With DFT (r2SCAN), we obtain for HfTiNb2C4 (I-4m2) a calculated density of 8.46 g/cc, an energy relative to the most stable decomposition products of 19 meV atom⁻¹, a cohesive energy per atom of 7.64 eV atom⁻¹ and an electronic density of states at the Fermi level N(EF) of 0.27 per eV per atom.
With r²SCAN+rVV10, we obtain for monoclinic Cu2Al2Te3S (No. 5) a calculated density of 5.04 g/cc, an energy relative to the most stable decomposition products of 33 meV atom⁻¹ and a cohesive energy per atom of 3.79 eV atom⁻¹.
Calculations on cubic perovskite SrCoO3 with DFT (r2SCAN) yield a G of 78 GPa and a Young modulus of 201 GPa.
Calculations on the (001) surface plane of orthorhombic NiFe2AsTe2 (No. 63) (slab: large) with DFT (r2SCAN) yield an E_ads(O) from r2SCAN of 1.46 eV, a DFT-r2SCAN OH adsorption energy of 1.06 eV and a r2SCAN adsorption energy of O relative to that of OH of 0.40 eV.
With DFT (r2SCAN), we obtain for monoclinic CsNaIn2F6 (No. 7) a volume per atom of 17.1 A^3/atom.
With r²SCAN+D4, we obtain for tetragonal ordered Hf1.5Ti0.5Po (No. 99) a calculated density of 10.82 g/cc, an energy relative to the most stable decomposition products of 17 meV atom⁻¹ and an electronic density of states at the Fermi level N(EF) of 0.52 per eV per atom.
Calculations on orthorhombic Mg2SnSe4 (No. 65) with hybrid DFT (HSE06) yield a calculated min. direct gap of 1.27 eV.
With DFT (r2SCAN), we obtain for tetragonal Ta2IrAl3 (No. 123) a magnetic moment of 0.00 μ_B/atom.
With DFT (r2SCAN), we obtain for the (111) surface plane of cubic Ni2CuSi (No. 225) (non-spin-polarized) a surface energy γ of 2.03 J m-2.
Calculations on the (001) surface plane of tetragonal K2ReO4 (No. 139) with DFT (r2SCAN) yield a valence band maximum below the vacuum level of 1.52 eV.
With DFT (r2SCAN), we obtain for the (301) surface of ErOF (Pnma) a surface energy γ of 1.07 J m-2.
Calculations on cubic LiMnIrSb (No. 216) with DFT (r2SCAN) yield a bulk modulus B of 134 GPa.
With r²SCAN+rVV10, we obtain for the (105) surface plane of tetragonal ordered Sn0.1Ge0.9 (No. 119) a surface energy γ of 1.23 J m-2.
Calculations on the (111) surface plane of eta-phase (Nb3Ni2Si) (non-spin-polarized) with DFT (PBEsol) yield a surface energy γ of 2.73 J m-2.
With r²SCAN+rVV10, we obtain for triclinic NiW5Mo2S14 (No. 1) a calculated density of 6.97 g/cc, an energy relative to the most stable decomposition products of 23 meV atom⁻¹ and a cohesive energy per atom of 5.51 eV atom⁻¹.
Calculations on CrTiO4 (Cmmm) with DFT (r2SCAN) yield a calculated density of 4.54 g/cc, an energy relative to the most stable decomposition products of 53 meV atom⁻¹, a cohesive energy per atom of 5.96 eV atom⁻¹ and an electronic density of states at the Fermi level N(EF) of 0.13 per eV per atom.